Relaxed structures from a DFT study of the aqueous equilibrium [Ge(OH)4] + C6H6O ⇌ [Ge(C6H5O)(OH)3(H2O)]; ligand, in any protonation state: phenolate

They can include metastable forms and fragments. Learned potentials proposed many of the starting structures.

A dissolved species (6 C, 1 Ge, 8 H and 4 O atoms, singlet), relaxed in B3LYP-D4 in a continuum of water:
19
pbc="F F F"
Ge -1.809 -1.508 -0.695
O -1.012 -0.592 0.62
C 0.081 0.232 0.515
C 0.752 0.55 1.704
C 1.863 1.396 1.668
C 2.314 1.926 0.454
C 1.638 1.605 -0.727
C 0.522 0.763 -0.705
H 0.394 0.129 2.646
H 2.381 1.64 2.6
H 3.185 2.585 0.429
H 1.977 2.014 -1.683
H -0.003 0.529 -1.633
O -0.641 -2.358 -1.716
O -2.669 -0.505 -1.863
O -2.983 -2.537 0.137
H -0.021 -2.903 -1.203
H -3.369 0.03 -1.454
H -2.602 -2.995 0.906

A dissolved species (6 C, 1 Ge, 10 H and 5 O atoms, singlet), relaxed in B3LYP-D4 in a continuum of water:
22
pbc="F F F"
Ge -1.043 1.001 -1.285
O 0.631 0.639 -0.627
C 1.005 -0.226 0.352
C 0.094 -0.966 1.125
C 0.562 -1.829 2.121
C 1.932 -1.97 2.362
C 2.839 -1.231 1.591
C 2.383 -0.366 0.594
H -0.98 -0.871 0.953
H -0.16 -2.398 2.713
H 2.291 -2.645 3.142
H 3.914 -1.327 1.766
H 3.085 0.213 -0.01
O -3.04 1.507 -2.189
O -1.872 1.688 0.143
O -1.464 -0.654 -1.797
O -0.49 2.147 -2.536
H -3.577 2.059 -1.595
H -2.351 -0.682 -2.19
H -2.961 2.012 -3.016
H 0.48 2.2 -2.529
H -1.278 1.698 0.912

A dissolved species (6 C, 1 Ge, 8 H and 4 O atoms, singlet), relaxed in B3LYP-D4 in a continuum of water:
19
pbc="F F F"
Ge 0.409 -2.302 0.496
O -0.519 -0.856 0.963
C -0.473 0.385 0.378
C 0.622 0.833 -0.374
C 0.601 2.119 -0.924
C -0.496 2.962 -0.726
C -1.582 2.509 0.033
C -1.577 1.225 0.582
H 1.492 0.19 -0.526
H 1.458 2.46 -1.511
H -0.505 3.966 -1.157
H -2.446 3.158 0.197
H -2.42 0.859 1.171
O 0.179 -2.491 -1.252
O 2.118 -2.269 0.97
O -0.393 -3.512 1.501
H 0.044 -4.379 1.465
H 0.82 -3.106 -1.647
H 2.669 -1.75 0.361

A dissolved species (6 C, 1 Ge, 8 H and 4 O atoms, singlet), relaxed in B3LYP-D4 in a continuum of water:
19
pbc="F F F"
Ge 0.46 -1.829 1.48
O -0.812 -0.91 0.64
C -0.661 0.17 -0.192
C 0.574 0.783 -0.439
C 0.64 1.886 -1.298
C -0.514 2.382 -1.911
C -1.744 1.763 -1.659
C -1.823 0.662 -0.804
H 1.488 0.411 0.03
H 1.608 2.357 -1.484
H -0.456 3.244 -2.58
H -2.655 2.14 -2.131
H -2.778 0.172 -0.601
O 1.494 -2.513 0.212
O 1.364 -0.886 2.679
O -0.534 -3 2.35
H -0.006 -3.625 2.873
H 2.317 -2.893 0.564
H 2.038 -0.313 2.274

A dissolved species with 12 outer waters (6 C, 1 Ge, 32 H and 16 O atoms, singlet), relaxed in B3LYP-D4 in a continuum of water:
55
pbc="F F F"
Ge 1.13 -0.902 -0.521
O 2.69 -0.374 0.21
C 2.881 0.959 0.513
C 2.15 1.571 1.541
C 2.368 2.92 1.834
C 3.315 3.658 1.113
C 4.044 3.037 0.091
C 3.827 1.69 -0.215
H 1.419 0.987 2.104
H 1.796 3.393 2.635
H 3.491 4.71 1.353
H 4.785 3.605 -0.476
H 4.382 1.196 -1.016
O 1.363 -2.445 -1.329
O 0.695 0.264 -1.768
O -0.083 -1.102 0.762
H 1.574 -3.197 -0.695
H 0.264 1.097 -1.403
H -0.526 -0.245 1.055
O 0.909 4.651 -1.037
H 1.671 4.383 -0.494
H 1.284 4.825 -1.915
O -2.378 -4.449 1.596
H -2.481 -3.747 0.907
H -2.334 -5.282 1.102
O -2.848 1.523 -2.195
H -2.405 0.807 -2.708
H -3.223 1.059 -1.415
O 0.14 -3.445 2.284
H 0.059 -2.563 1.86
H -0.73 -3.872 2.108
O -1.404 1.1 1.374
H -2.296 0.814 1.068
H -1.075 1.682 0.643
O -0.593 2.368 -0.872
H -1.409 2.299 -1.425
H -0.156 3.241 -1.018
O -3.653 0.098 0.096
H -3.33 -0.826 -0.048
H -4.567 0.019 0.409
O -2.402 -2.327 -0.165
H -2.119 -2.644 -1.054
H -1.574 -1.933 0.198
O 1.88 -4.375 0.419
H 1.242 -4.131 1.142
H 1.599 -5.249 0.11
O -1.137 -3.055 -2.522
H -1.174 -3.922 -2.954
H -0.22 -2.963 -2.178
O -0.942 2.193 3.865
H -1.423 3.032 3.908
H -1.151 1.831 2.972
O -1.329 -0.419 -3.535
H -0.548 -0.174 -2.988
H -1.445 -1.368 -3.322

A dissolved species with 12 outer waters (6 C, 1 Ge, 34 H and 17 O atoms, singlet), relaxed in B3LYP-D4 in a continuum of water:
58
pbc="F F F"
Ge -0.5 -0.652 -0.33
O 1.09 -1.303 0.449
C 1.269 -1.903 1.648
C 0.207 -2.359 2.452
C 0.471 -2.956 3.688
C 1.784 -3.112 4.146
C 2.84 -2.661 3.346
C 2.59 -2.061 2.109
H -0.823 -2.245 2.114
H -0.366 -3.302 4.3
H 1.982 -3.579 5.113
H 3.873 -2.773 3.686
H 3.412 -1.704 1.485
O -2.2 0.108 -1.207
O -0.847 0.545 0.968
O -1.305 -2.247 -0.36
O 0.354 -0.129 -1.822
H -2.812 0.559 -0.557
H -1.886 -2.359 -1.157
H -2.159 0.678 -2.025
H 1.331 -0.312 -1.777
H -0.153 0.58 1.669
O 0.233 -4.542 -0.289
H 0.729 -4.502 0.542
H -0.289 -3.705 -0.297
O -0.529 3.167 0.01
H -0.699 2.251 0.333
H -0.246 3.039 -0.925
O -2.183 1.591 -3.443
H -1.367 2.124 -3.29
H -2.913 2.223 -3.525
O -3.567 1.28 0.757
H -2.728 1.121 1.233
H -3.532 2.24 0.523
O 1.997 3.012 1.22
H 1.129 3.187 0.79
H 1.792 2.296 1.859
O -3.172 3.886 -0.061
H -2.191 3.747 -0.04
H -3.344 4.584 0.588
O 0.211 2.486 -2.555
H 1.005 2.778 -3.026
H 0.363 1.537 -2.313
O 3.619 2.073 -0.768
H 3.024 2.413 -0.049
H 3.422 2.629 -1.537
O 1.106 0.962 2.912
H 0.775 1.214 3.789
H 1.668 0.184 3.066
O 3.003 -0.54 -1.388
H 2.604 -0.903 -0.569
H 3.256 0.387 -1.152
O -2.628 -2.72 -2.703
H -3.541 -2.398 -2.744
H -2.111 -2.091 -3.268
O -1.035 -0.949 -4.098
H -1.572 -0.137 -4.17
H -0.437 -0.736 -3.345
